DFT (r2SCAN) gives the complex formed by Al substituting for B and C substituting for B in hexagonal boron nitride (at the measured lattice, charge -1, C1 symmetry, local vibrational mode: the only one) (remark: the defect's name may not fit its relaxed structure; may lie within the host's longitudinal optical band) a fraction of the mode's kinetic energy localized on the defect's C atom of 0.43, a mode kinetic energy fraction on N at 1.31 Å from the defect's C of 0.22, a mode kinetic energy fraction on N at 1.38 Å from the defect's C of 0.04 and an inclination to the c axis of the motion of the carbon atom in the defect of 88 degrees. DFT (r2SCAN) predicts that the complex formed by Fe substituting for Ga and an interstitial Li atom in wurtzite gallium(III) nitride in P6₃mc, #186 (charge 0, Cs symmetry, local vibrational mode: the 3rd highest of 6, in a phonon gap) has a fraction of the mode's kinetic energy localized on the defect's Li atom of 0.59, a mode kinetic energy fraction on N at 2.00 Å from the defect's Li of 0.10, a kinetic energy fraction of the mode localized on a N atom near the defect of 0.08, a KE(N)/KE(mode) for N at 1.88 Å from defect Li (higher ratio of 2 such atoms) of 0.03, a fractional contribution to the mode's kinetic energy from the smaller contributor of 2 nitrogen atoms 1.88 Å from the defect's lithium of 0.03 and an inclination to the c axis of the motion of the lithium atom in the defect of 65 degrees. DFT (r2SCAN) predicts that N on P's site next to a vacancy of P in zinc-blende InP in F-43m (charge -1, C1 symmetry, local vibrational mode: the 2nd highest of 3) has a fraction of the mode's kinetic energy localized on the defect's N atom of 0.94 and an angular deviation from ⟨110⟩ of the motion of the nitrogen atom in the defect of 11 degrees. DFT (r2SCAN) gives the complex formed by Mg substituting for Si and vanadium substituting for Si in 4H-silicon carbide (4H polytype, charge -2, C1 symmetry, local vibrational mode: the 2nd highest of 4, mostly of atoms other than the defect's Mg, in a phonon gap) a fraction of the mode's kinetic energy on a C atom 2.08 Å from the defect's Mg atom (larger fraction of 2 such atoms) of 0.45, a fraction of the mode's kinetic energy localized on the defect's Mg atom of 0.06, a kinetic energy distribution (KED) fraction for one carbon atom 2.09 Å from the defect's magnesium of 0.05 and a fraction of the mode's kinetic energy on a C atom 2.08 Å from the defect's Mg atom (smaller fraction of 2 such atoms) of 0.05.